Al2Ge2O7 (C2/c, #15), V_Al× defect / r2SCAN+rVV10 / M_tot(with vacancy) − M_tot(pristine): 1 μ_B